DFT results

- LiLaGe2 [Pnma, No. 62], r2SCAN structure, axes b < a < c: r2SCAN+SOC + Boltzmann transport with a constant mean free path (remark: the same calculation in r2SCAN missed its lab check; so anisotropic that a polycrystal's value can lie far from the mean) ordinary weak-field Hall coefficient at 295 K (negative if electron-like) (field along a) 0.944 ×10⁻¹⁰ m³/C, ordinary weak-field Hall coefficient at 295 K (negative if electron-like) (field along b) -9.49 ×10⁻¹⁰ m³/C, ordinary weak-field Hall coefficient at 295 K (negative if electron-like) (field along c) 1.49 ×10⁻¹⁰ m³/C, ordinary weak-field Hall coefficient at 295 K (negative if electron-like) (averaged over directions) -2.35 ×10⁻¹⁰ m³/C
- NbNiP [Pnma, No. 62], r2SCAN structure, axes b < a < c: r2SCAN+SOC + Boltzmann transport with a constant relaxation time (remark: the same calculation in r2SCAN missed its lab check on Hall coefficients for a constant mean free path; the mean Hall coefficient's sign depends on the scattering that is assumed) ordinary weak-field Hall coefficient at 295 K (negative if electron-like) (field along a) 4.15 ×10⁻¹⁰ m³/C, ordinary weak-field Hall coefficient at 295 K (negative if electron-like) (field along b) 8.96 ×10⁻¹⁰ m³/C, ordinary weak-field Hall coefficient at 295 K (negative if electron-like) (field along c) -35.0 ×10⁻¹⁰ m³/C, ordinary weak-field Hall coefficient at 295 K (negative if electron-like) (averaged over directions) -7.29 ×10⁻¹⁰ m³/C
- Pt2CuAl [P4/mmm, No. 123]: r2SCAN + Boltzmann transport with electron-phonon scattering (remark: this method missed its lab check on Hall coefficients for a constant mean free path) ordinary weak-field Hall coefficient at 295 K (negative if electron-like) (field along a) 4.18 ×10⁻¹⁰ m³/C, ordinary weak-field Hall coefficient at 295 K (negative if electron-like) (field along c) 10.4 ×10⁻¹⁰ m³/C, ordinary weak-field Hall coefficient at 295 K (negative if electron-like) (averaged over directions) 6.27 ×10⁻¹⁰ m³/C, phonon-limited Hall mobility at 295 K (from the means over directions) 58 cm²/(V s)
- Zr5Pt3 [P63/mcm], r2SCAN structure: r2SCAN + Boltzmann transport with a constant relaxation time (remark: this method missed its lab check on Hall coefficients for a constant mean free path; may not be converged; so anisotropic that a polycrystal's value can lie far from the mean) ordinary weak-field Hall coefficient at 295 K (negative if electron-like) (field along a) 0.554 ×10⁻¹⁰ m³/C, ordinary weak-field Hall coefficient at 295 K (negative if electron-like) (field along c) 5.45 ×10⁻¹⁰ m³/C, ordinary weak-field Hall coefficient at 295 K (negative if electron-like) (averaged over directions) 2.19 ×10⁻¹⁰ m³/C
- orthorhombic Cu3Ge, r2SCAN structure, axes a < c < b: HSE06 + Boltzmann transport with a constant mean free path (remark: the same calculation in r2SCAN missed its lab check) ordinary weak-field Hall coefficient at 295 K (negative if electron-like) (field along a) 1.37 ×10⁻¹⁰ m³/C, ordinary weak-field Hall coefficient at 295 K (negative if electron-like) (field along b) 0.708 ×10⁻¹⁰ m³/C, ordinary weak-field Hall coefficient at 295 K (negative if electron-like) (field along c) 1.19 ×10⁻¹⁰ m³/C, ordinary weak-field Hall coefficient at 295 K (negative if electron-like) (averaged over directions) 1.09 ×10⁻¹⁰ m³/C
- Mn5Si3-type Y5Si3, r2SCAN structure: r2SCAN+SOC + Boltzmann transport with a constant mean free path (remark: the same calculation in r2SCAN missed its lab check) ordinary weak-field Hall coefficient at 295 K (negative if electron-like) (field along a) -9.61 ×10⁻¹⁰ m³/C, ordinary weak-field Hall coefficient at 295 K (negative if electron-like) (field along c) -32.0 ×10⁻¹⁰ m³/C, ordinary weak-field Hall coefficient at 295 K (negative if electron-like) (averaged over directions) -17.1 ×10⁻¹⁰ m³/C
- B2 YCd [Pm-3m], r2SCAN structure: PBEsol + Boltzmann transport with a constant mean free path (remark: the same calculation in r2SCAN missed its lab check) ordinary weak-field Hall coefficient at 295 K (negative if electron-like) 1.63 ×10⁻¹⁰ m³/C
- HfNiGe [Pnma], r2SCAN structure, axes b < a < c: r2SCAN+SOC + Boltzmann transport with a constant relaxation time (remark: the same calculation in r2SCAN missed its lab check on Hall coefficients for a constant mean free path; so anisotropic that a polycrystal's value can lie far from the mean) ordinary weak-field Hall coefficient at 295 K (negative if electron-like) (field along a) -141 ×10⁻¹⁰ m³/C, ordinary weak-field Hall coefficient at 295 K (negative if electron-like) (field along b) 34.9 ×10⁻¹⁰ m³/C, ordinary weak-field Hall coefficient at 295 K (negative if electron-like) (field along c) 118 ×10⁻¹⁰ m³/C, ordinary weak-field Hall coefficient at 295 K (negative if electron-like) (averaged over directions) 4.16 ×10⁻¹⁰ m³/C
- HfCuSi2 [P4/nmm, No. 129], r2SCAN structure: r2SCAN+SOC + Boltzmann transport with a constant mean free path (remark: the same calculation in r2SCAN missed its lab check) ordinary weak-field Hall coefficient at 295 K (negative if electron-like) (field along a) 6.24 ×10⁻¹⁰ m³/C, ordinary weak-field Hall coefficient at 295 K (negative if electron-like) (field along c) 1.36 ×10⁻¹⁰ m³/C, ordinary weak-field Hall coefficient at 295 K (negative if electron-like) (averaged over directions) 4.62 ×10⁻¹⁰ m³/C
- CaPtSb [Pnma], r2SCAN structure, axes b < a < c: r2SCAN+SOC + Boltzmann transport with a constant relaxation time (remark: the same calculation in r2SCAN missed its lab check on Hall coefficients for a constant mean free path; a component's sign depends on the scattering that is assumed; so anisotropic that a polycrystal's value can lie far from the mean) ordinary weak-field Hall coefficient at 295 K (negative if electron-like) (field along a) 8.28 ×10⁻¹⁰ m³/C, ordinary weak-field Hall coefficient at 295 K (negative if electron-like) (field along b) 1.27 ×10⁻¹⁰ m³/C, ordinary weak-field Hall coefficient at 295 K (negative if electron-like) (field along c) 4.28 ×10⁻¹⁰ m³/C, ordinary weak-field Hall coefficient at 295 K (negative if electron-like) (averaged over directions) 4.61 ×10⁻¹⁰ m³/C
- Y3Pd4 [R-3, No. 148], r2SCAN structure: r2SCAN + Boltzmann transport with a constant relaxation time (remark: this method missed its lab check on Hall coefficients for a constant mean free path; the mean Hall coefficient's sign depends on the scattering that is assumed) ordinary weak-field Hall coefficient at 295 K (negative if electron-like) (field along a) -1.72 ×10⁻¹⁰ m³/C, ordinary weak-field Hall coefficient at 295 K (negative if electron-like) (field along c) 0.723 ×10⁻¹⁰ m³/C, ordinary weak-field Hall coefficient at 295 K (negative if electron-like) (averaged over directions) -0.903 ×10⁻¹⁰ m³/C
- YCuIn [P-62m, No. 189], r2SCAN structure: HSE06 + Boltzmann transport with a constant relaxation time (remark: the same calculation in r2SCAN missed its lab check on Hall coefficients for a constant mean free path; so anisotropic that a polycrystal's value can lie far from the mean) ordinary weak-field Hall coefficient at 295 K (negative if electron-like) (field along a) 2.05 ×10⁻¹⁰ m³/C, ordinary weak-field Hall coefficient at 295 K (negative if electron-like) (field along c) 19.1 ×10⁻¹⁰ m³/C, ordinary weak-field Hall coefficient at 295 K (negative if electron-like) (averaged over directions) 7.73 ×10⁻¹⁰ m³/C
- Lu2Zn17 [R-3m, No. 166], r2SCAN structure: HSE06 + Boltzmann transport with a constant mean free path (remark: the same calculation in r2SCAN missed its lab check; the mean Hall coefficient's sign depends on the scattering that is assumed) ordinary weak-field Hall coefficient at 295 K (negative if electron-like) (field along a) 0.980 ×10⁻¹⁰ m³/C, ordinary weak-field Hall coefficient at 295 K (negative if electron-like) (field along c) 2.96 ×10⁻¹⁰ m³/C, ordinary weak-field Hall coefficient at 295 K (negative if electron-like) (averaged over directions) 1.64 ×10⁻¹⁰ m³/C
- fcc Ir, r2SCAN structure: r2SCAN + Boltzmann transport with a constant relaxation time (remark: this method missed its lab check on Hall coefficients for a constant mean free path; the mean Hall coefficient's sign depends on the scattering that is assumed) ordinary weak-field Hall coefficient at 295 K (negative if electron-like) 0.377 ×10⁻¹⁰ m³/C
- Pd5SnP [P4/mmm, No. 123], r2SCAN structure: r2SCAN+SOC + Boltzmann transport with a constant relaxation time (remark: the same calculation in r2SCAN missed its lab check on Hall coefficients for a constant mean free path; the mean Hall coefficient's sign depends on the scattering that is assumed) ordinary weak-field Hall coefficient at 295 K (negative if electron-like) (field along a) 2.19 ×10⁻¹⁰ m³/C, ordinary weak-field Hall coefficient at 295 K (negative if electron-like) (field along c) -0.387 ×10⁻¹⁰ m³/C, ordinary weak-field Hall coefficient at 295 K (negative if electron-like) (averaged over directions) 1.33 ×10⁻¹⁰ m³/C
- HfCo6Ge6 [P6/mmm, No. 191], r2SCAN structure: r2SCAN+SOC + Boltzmann transport with a constant relaxation time (remark: the same calculation in r2SCAN missed its lab check on Hall coefficients for a constant mean free path; so anisotropic that a polycrystal's value can lie far from the mean) ordinary weak-field Hall coefficient at 295 K (negative if electron-like) (field along a) 2.10 ×10⁻¹⁰ m³/C, ordinary weak-field Hall coefficient at 295 K (negative if electron-like) (field along c) 5.97 ×10⁻¹⁰ m³/C, ordinary weak-field Hall coefficient at 295 K (negative if electron-like) (averaged over directions) 3.39 ×10⁻¹⁰ m³/C
- B2 ScZn [Pm-3m, No. 221], r2SCAN structure: LAK + Boltzmann transport with a constant mean free path (remark: the same calculation in r2SCAN missed its lab check; the mean Hall coefficient's sign depends on the scattering that is assumed) ordinary weak-field Hall coefficient at 295 K (negative if electron-like) 1.25 ×10⁻¹⁰ m³/C
- BaSn3 [P6_3/mmc, No. 194], r2SCAN structure: r2SCAN + Boltzmann transport with a constant mean free path (remark: this method missed its lab check; so anisotropic that a polycrystal's value can lie far from the mean) ordinary weak-field Hall coefficient at 295 K (negative if electron-like) (field along a) -2.23 ×10⁻¹⁰ m³/C, ordinary weak-field Hall coefficient at 295 K (negative if electron-like) (field along c) -12.7 ×10⁻¹⁰ m³/C, ordinary weak-field Hall coefficient at 295 K (negative if electron-like) (averaged over directions) -5.72 ×10⁻¹⁰ m³/C
- ordered Zr0.5Ti0.5Te2 [P2/m, No. 10], r2SCAN structure, axes b < c < a: PBEsol + Boltzmann transport with a constant mean free path (remark: the same calculation in r2SCAN missed its lab check; without dispersion, so weakly bound layers or chains may lie too far apart; so anisotropic that a polycrystal's value can lie far from the mean) ordinary weak-field Hall coefficient at 295 K (negative if electron-like) (averaged over directions) -4.23 ×10⁻¹⁰ m³/C
- Mn5Si3-type Ti5Si3, r2SCAN structure: PBEsol + Boltzmann transport with a constant relaxation time (remark: the same calculation in r2SCAN missed its lab check on Hall coefficients for a constant mean free path) ordinary weak-field Hall coefficient at 295 K (negative if electron-like) (field along a) 0.167 ×10⁻¹⁰ m³/C, ordinary weak-field Hall coefficient at 295 K (negative if electron-like) (field along c) 6.40 ×10⁻¹⁰ m³/C, ordinary weak-field Hall coefficient at 295 K (negative if electron-like) (averaged over directions) 2.24 ×10⁻¹⁰ m³/C
- Pd3Bi2S2 [C2/m], r2SCAN structure, axes c < b < a: HSE06 + Boltzmann transport with a constant relaxation time (remark: the same calculation in r2SCAN missed its lab check on Hall coefficients for a constant mean free path; so anisotropic that a polycrystal's value can lie far from the mean) ordinary weak-field Hall coefficient at 295 K (negative if electron-like) (averaged over directions) 4.00 ×10⁻¹⁰ m³/C
- Li2AgGe [R-3m, No. 166], r2SCAN structure: r2SCAN + Boltzmann transport with a constant mean free path (remark: this method missed its lab check; so anisotropic that a polycrystal's value can lie far from the mean) ordinary weak-field Hall coefficient at 295 K (negative if electron-like) (field along a) 4.42 ×10⁻¹⁰ m³/C, ordinary weak-field Hall coefficient at 295 K (negative if electron-like) (field along c) 4.00 ×10⁻¹⁰ m³/C, ordinary weak-field Hall coefficient at 295 K (negative if electron-like) (averaged over directions) 4.28 ×10⁻¹⁰ m³/C
- YNi4B [P6/mmm], r2SCAN structure: LAK + Boltzmann transport with a constant relaxation time (remark: the same calculation in r2SCAN missed its lab check on Hall coefficients for a constant mean free path; a component's sign depends on the scattering that is assumed; so anisotropic that a polycrystal's value can lie far from the mean) ordinary weak-field Hall coefficient at 295 K (negative if electron-like) (field along a) 2.16 ×10⁻¹⁰ m³/C, ordinary weak-field Hall coefficient at 295 K (negative if electron-like) (field along c) 2.25 ×10⁻¹⁰ m³/C, ordinary weak-field Hall coefficient at 295 K (negative if electron-like) (averaged over directions) 2.19 ×10⁻¹⁰ m³/C
- CaAuAl [Pnma, No. 62], r2SCAN structure, axes b < a < c: LAK + Boltzmann transport with a constant relaxation time (remark: the same calculation in r2SCAN missed its lab check on Hall coefficients for a constant mean free path) ordinary weak-field Hall coefficient at 295 K (negative if electron-like) (field along a) 3.06 ×10⁻¹⁰ m³/C, ordinary weak-field Hall coefficient at 295 K (negative if electron-like) (field along b) -1.34 ×10⁻¹⁰ m³/C, ordinary weak-field Hall coefficient at 295 K (negative if electron-like) (field along c) 2.63 ×10⁻¹⁰ m³/C, ordinary weak-field Hall coefficient at 295 K (negative if electron-like) (averaged over directions) 1.45 ×10⁻¹⁰ m³/C
- PtGa [P213], r2SCAN structure: r2SCAN+SOC + Boltzmann transport with a constant mean free path (remark: the same calculation in r2SCAN missed its lab check) ordinary weak-field Hall coefficient at 295 K (negative if electron-like) 12.4 ×10⁻¹⁰ m³/C
- Li7Pb2 [P-3m1, No. 164], r2SCAN structure: PBEsol + Boltzmann transport with a constant relaxation time (remark: the same calculation in r2SCAN missed its lab check on Hall coefficients for a constant mean free path; so anisotropic that a polycrystal's value can lie far from the mean) ordinary weak-field Hall coefficient at 295 K (negative if electron-like) (field along a) 8.09 ×10⁻¹⁰ m³/C, ordinary weak-field Hall coefficient at 295 K (negative if electron-like) (field along c) 9.45 ×10⁻¹⁰ m³/C, ordinary weak-field Hall coefficient at 295 K (negative if electron-like) (averaged over directions) 8.54 ×10⁻¹⁰ m³/C
- A7 P [R-3m, No. 166]: PBEsol + Boltzmann transport with electron-phonon scattering (remark: the same calculation in r2SCAN missed its lab check on Hall coefficients for a constant mean free path; without dispersion, so weakly bound layers or chains may lie too far apart) ordinary weak-field Hall coefficient at 295 K (negative if electron-like) (field along a) 12.9 ×10⁻¹⁰ m³/C, ordinary weak-field Hall coefficient at 295 K (negative if electron-like) (field along c) -0.293 ×10⁻¹⁰ m³/C, ordinary weak-field Hall coefficient at 295 K (negative if electron-like) (averaged over directions) 8.48 ×10⁻¹⁰ m³/C, phonon-limited Hall mobility at 295 K (from the means over directions) 32 cm²/(V s)
- hexagonal ZrP [P63/mmc], r2SCAN structure: PBEsol + Boltzmann transport with a constant mean free path (remark: the same calculation in r2SCAN missed its lab check) ordinary weak-field Hall coefficient at 295 K (negative if electron-like) (field along a) -9.96 ×10⁻¹⁰ m³/C, ordinary weak-field Hall coefficient at 295 K (negative if electron-like) (field along c) -6.30 ×10⁻¹⁰ m³/C, ordinary weak-field Hall coefficient at 295 K (negative if electron-like) (averaged over directions) -8.74 ×10⁻¹⁰ m³/C
- BaTl4 [C2/m], r2SCAN structure, axes b < c < a: LAK + Boltzmann transport with a constant mean free path (remark: the same calculation in r2SCAN missed its lab check) ordinary weak-field Hall coefficient at 295 K (negative if electron-like) (averaged over directions) 4.83 ×10⁻¹⁰ m³/C
- SrPdAs [P6_3/mmc, No. 194], r2SCAN structure: r2SCAN + Boltzmann transport with a constant mean free path (remark: this method missed its lab check; so anisotropic that a polycrystal's value can lie far from the mean) ordinary weak-field Hall coefficient at 295 K (negative if electron-like) (field along a) 8.78 ×10⁻¹⁰ m³/C, ordinary weak-field Hall coefficient at 295 K (negative if electron-like) (field along c) 4.88 ×10⁻¹⁰ m³/C, ordinary weak-field Hall coefficient at 295 K (negative if electron-like) (averaged over directions) 7.48 ×10⁻¹⁰ m³/C
- Cu2ScAl [Fm-3m]: RPBE + Boltzmann transport with electron-phonon scattering (remark: the same calculation in r2SCAN missed its lab check on Hall coefficients for a constant mean free path) ordinary weak-field Hall coefficient at 295 K (negative if electron-like) 0.388 ×10⁻¹⁰ m³/C, phonon-limited Hall mobility at 295 K 2.6 cm²/(V s)
- SrPdIn [Pnma], r2SCAN structure, axes b < a < c: PBEsol + Boltzmann transport with a constant relaxation time (remark: the same calculation in r2SCAN missed its lab check on Hall coefficients for a constant mean free path; so anisotropic that a polycrystal's value can lie far from the mean) ordinary weak-field Hall coefficient at 295 K (negative if electron-like) (field along a) 2.41 ×10⁻¹⁰ m³/C, ordinary weak-field Hall coefficient at 295 K (negative if electron-like) (field along b) -0.756 ×10⁻¹⁰ m³/C, ordinary weak-field Hall coefficient at 295 K (negative if electron-like) (field along c) 1.88 ×10⁻¹⁰ m³/C, ordinary weak-field Hall coefficient at 295 K (negative if electron-like) (averaged over directions) 1.18 ×10⁻¹⁰ m³/C